First-principles data

## TaNbMo6 (Amm2)
DFT-r2SCAN results
E_f: -0.09 eV atom⁻¹

## BaGa2Al2 intermetallic (#139)
DFT-r2SCAN results
CIE 1976 lightness: 82
CIELAB a*: -1
CIE b*: 1
C*: 1

## Mg3Ni2Sn intermetallic (#227)
DFT-r2SCAN results
D(E_F): 0.48 per eV per atom

## Ba2OS (#62)
r2SCAN+rVV10 results
remark: elastically unstable
C11: 50.5 GPa
C12: 25.2 GPa
C13: 33.3 GPa
C22: 68.3 GPa
C23: 41.1 GPa
C33: 84.4 GPa

## cesium cadmium cobalt chloride (CsCdCo2Cl8) (#2)
r2SCAN+U+rVV10 results
electric field gradient (EFG) V_zz at cesium nuclei: -1.70 ×10²¹ V/m²
Cs quadrupolar asymmetry parameter η_Q: 0.94
Cs quadrupolar coupling magnitude: 0.141 MHz
highest nuclear quadrupole resonance frequency of cesium: 0.027 MHz
electric field gradient (EFG) V_zz at cadmium nuclei: -0.94 ×10²¹ V/m²
Cd quadrupolar asymmetry parameter η_Q: 0.92

## elpasolite InKCs2F6 (#225)
DFT-r2SCAN results
bulk modulus: 37 GPa

## MnCo8 (I4/mmm)
DFT-r2SCAN results
modulus of rigidity (G): 81.1 GPa
Young modulus: 214 GPa
Poisson's ratio ν: 0.32
theoretical density: 8.71 g/cm³
K: 195 GPa
universal anisotropic index: 2.3

## magnesium mercury sulfide (MgHg4S5) (#119)
r2SCAN+rVV10 results
cell volume per atom: 24.9 Å3/atom

## silver scandium hafnium sulfide (AgScHfS4) (#74)
r2SCAN shifted to the HSE06 gap results
calculated absorption onset relative to the band gap: 0.17 eV
direct-transition absorption onset at α = 10 × 10⁴ cm⁻¹: 3.01 eV
α_dir(589 nm): 2.6 per μm
ideal solar cell efficiency for a 0.5 μm thick absorber with direct absorption only: 24.1 %

## lead platinum oxide (PbPtO4) (#12)
r2SCAN+rVV10 results
E_f: -0.81 eV atom⁻¹

## barium platinum selenide (BaPt2Se3) (#92)
DFT-HSE06 results
calculated lowest direct bandgap: 1.99 eV
calculated band gap with SOC: 1.83 eV
calculated direct gap E_g,dir with spin-orbit coupling included: 1.99 eV

## Ba3Ag2Zn4 intermetallic (#12)
DFT-r2SCAN results
bulk modulus: 33 GPa

## Sc4NiPd2Ag intermetallic (#166)
DFT-r2SCAN results
unscreened intraband plasma energy: 5.34 eV
smallest principal Drude plasma energy ħω_p: 5.15 eV
ħω of the lowest plasmon: 11.03 eV
LSPR quality factor −ε′/ε″ (λ = 633 nm): 0.43
absorptance averaged over the solar spectrum in the opaque limit: 39 %
daylight transmittance of a 10 nm film: 53 %

## gold chloride (AuCl5) (#63)
r2SCAN+SOC results
valence-band spin-splitting energy: 0.00 meV
valence-band spin-splitting constant: 0.00 eV Å
spin-splitting energy ΔE (CB): 0.00 meV
CB spin-splitting coefficient α: 0.00 eV Å

## cadmium aluminum chloride (CdAl2Cl8) (#7)
r2SCAN+rVV10 results
pressure coefficient of the band gap dE_g/dP: 77.2 meV/GPa
calculated dE_g/d ln V: -1.03 eV
calculated a_V (lowest direct gap): -1.03 eV
K: 13.3 GPa

## YFe4Ni8 intermetallic (#139)
DFT-r2SCAN results
Fermi-level DOS projected onto Y 4d orbitals (per eV per Y atom): 0.36
Fermi-level DOS projected onto Fe 3d orbitals (per eV per Fe atom): 0.71
Fermi-level DOS projected onto Ni 3d orbitals (per eV per Ni atom): 0.97

## LaSc2Ga6 (P6/mmm)
DFT-r2SCAN results
calculated band gap E_g: 0.00 eV

## Rh2CuIn intermetallic (#225)
DFT-r2SCAN results
Fermi-level DOS projected onto Rh 4d orbitals (per eV per Rh atom): 1.11
Fermi-level DOS projected onto Cu 3d orbitals (per eV per Cu atom): 0.47
Fermi-level DOS projected onto In 5s orbitals (per eV per In atom): 0.042
Fermi-level DOS projected onto In 5p orbitals (per eV per In atom): 0.16

## Ba2MgAg4Al3 intermetallic (#115)
DFT-r2SCAN results
ε′(633 nm): -11
ε_2 at 633 nm: 15

## Sc2Pt3Cu2 (C2/m)
DFT-r2SCAN results
CIE 1976 lightness: 78
CIELAB a*: 3
CIE b*: 9
C*: 10

## ruthenium indium germanide (Ru2InGe) (#123)
DFT-r2SCAN results
bulk modulus: 200 GPa

## C14H20N2O3 (#5)
DFT-HSE06 results
calculated band gap E_g: 4.85 eV

## cesium potassium copper antimonide (CsKCuSb) (#63)
r2SCAN+rVV10 results
K quadrupolar coupling magnitude: 0.749 MHz
highest nuclear quadrupole resonance frequency of potassium: 0.403 MHz
electric field gradient (EFG) V_zz at copper nuclei: -9.01 ×10²¹ V/m²
Cu quadrupolar asymmetry parameter η_Q: 0.08
Cu quadrupolar coupling magnitude: 47.9 MHz
highest nuclear quadrupole resonance frequency of copper: 24.0 MHz

## Ba3Pd2Bi4 intermetallic (#12)
r2SCAN+rVV10 results
volume-normalized absorption cross section of a small nanosphere in water (400–700 nm): 18 μm²/μm³
volume-normalized absorption cross section of a small nanosphere in water (700–1350 nm): 5.9 μm²/μm³